Crystal & Space group & Theory & Result \\
\hline
Rh$_2$Zn & C2/m & DFT-r2SCAN & states at the Fermi level 0.90 per eV per atom \\
TiMo$_2$Al & F$\bar{4}$3m & DFT-r2SCAN & interband ε2 (0.5 eV) 49; interband ε2 (0.75 eV) 19; interband ε2 (1 eV) 53; interband ε2 (1.25 eV) 52; interband ε2 (1.5 eV) 39; interband ε2 (2 eV) 22 \\
RbKUO4 & #107 & r²SCAN shifted to the HSE06 gap & refractive index at long wavelengths 1.84; electronic permittivity 3.38; refractive index at 589 nm 1.88; birefringence at long wavelengths 0.020; birefringence at 589 nm 0.004; Abbe number 28 \\
Sr3Mg7Au4 & C2/m & DFT-r2SCAN & permittivity at 633 nm (ε1) -14; permittivity at 633 nm (ε2) 11 \\
WFe$_4$Ni & F$\bar{4}$3m & DFT-r2SCAN & shear modulus 104 GPa; Young's modulus 254 GPa; Poisson ratio 0.22; density 10.8 g/cm³; hydrostatic bulk modulus 154 GPa; universal anisotropy index 0.37 \\
Ca$_2$Zn$_4$InAl$_3$ & P$\bar{4}$m2 & DFT-r2SCAN & plasma frequency 5.95 eV; rms Fermi velocity 8.94 ×10⁵ m/s; resistivity times mean free path 12.9 ×10⁻¹⁶ Ω m²; lowest plasma frequency 5.52 eV; highest plasma frequency 6.15 eV; resistivity times mean free path along best axis 12.0 ×10⁻¹⁶ Ω m² \\
Ag$_5$Al$_7$ & Pm & DFT-r2SCAN & interband ε2 (0.5 eV) 153; interband ε2 (0.75 eV) 86; interband ε2 (1 eV) 55; interband ε2 (1.25 eV) 38; interband ε2 (1.5 eV) 28; interband ε2 (2 eV) 22 \\
La$_{12}$Ir$_5$Pt$_2$ & C2/m & DFT-r2SCAN & states at the Fermi level 0.78 per eV per atom \\